First-principles data

formula, symmetry, method, calculated min. direct gap [eV]
Ge4Te3S, Pmn21, hybrid DFT (HSE06), 0.85